Calculated properties

AsP3 (space group R-3m) by rev-vdW-DF2 → density of states within about 0.4 eV of the Fermi level 0.164 states/eV per atom, energy of mixing from As and P in the R-3m structure 25.07 meV/atom, Poisson's ratio (Hill average) 0.200
kagome FeGe, neutral germanium vacancy (VGe) (site 1 of 2), supercell of 36 atoms by SCAN → density of states within about 0.4 eV of the Fermi level 0.604 states/eV per atom, spin polarisation near the Fermi level -10.92 %, net spin moment of the cell 36.88 μB, largest spin moment on one atom 2.255 μB
Al3Ni (space group Cmmm), cadmium substituting for aluminum (CdAl) (next to 10 Al and 2 Ni), substituted fraction x = 1/24 by LDA → density of states within about 0.4 eV of the Fermi level 0.429 states/eV per atom
Mo2N5TaW2 (space group P-6m2), carbon substituting for nitrogen (CN) (next to 6 W), doped with 20% carbon by PBEsol → density of states within about 0.4 eV of the Fermi level 0.433 states/eV per atom
Co3NiSi8 (space group I4/mmm), neutral interstitial carbon (C_i), supercell of 24 atoms by PBE → density of states within about 0.4 eV of the Fermi level 0.196 states/eV per atom
Mn2Se4Zn (space group I4_1/amd), copper substituting for zinc (CuZn), substituted fraction x = 1/4 by SCAN → density of states within about 0.4 eV of the Fermi level 0.344 states/eV per atom, spin polarisation near the Fermi level 97.89 %, net spin moment of the cell 31 μB, largest spin moment on one atom 3.994 μB
theta-Al2Cu (space group I4/mcm), Ga substituting for Al, 1 in 16 by PBE → density of states within about 0.4 eV of the Fermi level 0.348 states/eV per atom
cubic O3Re (space group Pm-3m), niobium substituting for rhenium (NbRe), substituted fraction x = 1/8 by r2SCAN (remark: doubtful) → density of states within about 0.4 eV of the Fermi level 0.244 states/eV per atom
GeSi2C2Sn (space group I-4m2) by revTPSS → density of states within about 0.4 eV of the Fermi level 0.147 states/eV per atom
HgLi4Na2Pb (space group P4/mmm), neutral lithium-on-mercury antisite defect (LiHg), supercell of 32 atoms by PBEsol → density of states within about 0.4 eV of the Fermi level 0.392 states/eV per atom
C2Hf3N (space group I4/mmm) by r2SCAN → density of states within about 0.4 eV of the Fermi level 0.183 states/eV per atom
AsMo (space group P6_3/mmc), neutral arsenic self-interstitial (As_i), supercell of 32 atoms by PBEsol → density of states within about 0.4 eV of the Fermi level 0.501 states/eV per atom
Ta4InTe4Se4 (space group F-43m) by r2SCAN (remark: doubtful) → density of states within about 0.4 eV of the Fermi level 0.408 states/eV per atom
GePdTi (space group P-62m) by LDA → density of states within about 0.4 eV of the Fermi level 0.634 states/eV per atom
Ba3HfO9Pb2 (space group P4/mmm) by SCAN (remark: doubtful: the average over energy may be far from the value at the Fermi level itself, and can even change the other way) → density of states within about 0.4 eV of the Fermi level 0.224 states/eV per atom
OSn (space group Pmmn), gallium substituting for tin (GaSn), doped with 6.25% gallium and biaxially strained by -1.6% in the (100) plane by rev-vdW-DF2 → density of states within about 0.4 eV of the Fermi level 0.097 states/eV per atom
Ga6N5P (space group P3m1), oxygen substituting for nitrogen (ON) (site 2 of 5), substituted fraction x = 1/15 by PBEsol → density of states within about 0.4 eV of the Fermi level 0.111 states/eV per atom
filled skutterudite LaP12Ru4, manganese substituting for ruthenium (MnRu), substituted fraction x = 1/8 by vdW-DF-C09 → density of states within about 0.4 eV of the Fermi level 0.227 states/eV per atom, spin polarisation near the Fermi level -36.07 %, net spin moment of the cell 2.186 μB, largest spin moment on one atom 2.077 μB
TiMo3N4 (space group P63/mmc), neutral N vacancy (next to 6 Mo), 32-atom cell by PBEsol → density of states within about 0.4 eV of the Fermi level 0.444 states/eV per atom
Ge4VW (space group F222) by r2SCAN → density of states within about 0.4 eV of the Fermi level 0.259 states/eV per atom, spin polarisation near the Fermi level -19.16 %, largest spin moment on one atom 1.040 μB
CsCl-type BeCo by r2SCAN → density of states within about 0.4 eV of the Fermi level 0.875 states/eV per atom, spin polarisation near the Fermi level -59.76 %, largest spin moment on one atom 0.525 μB
NbSTe3W (space group P3m1), antimony substituting for tellurium (SbTe) (site 3 of 3), substituted fraction x = 1/12 by r2SCAN → density of states within about 0.4 eV of the Fermi level 0.428 states/eV per atom
CN3Ti4 (space group Pmmm) by PBE → density of states within about 0.4 eV of the Fermi level 0.377 states/eV per atom
Ba3CaO9Ru2 (space group P-3m1) by PBEsol (remark: doubtful) → density of states within about 0.4 eV of the Fermi level 0.561 states/eV per atom